ordered Mg0.5Zn0.5Y (space group Fm-3m); GGA-PBEsol; formation energy: -0.19 eV/atom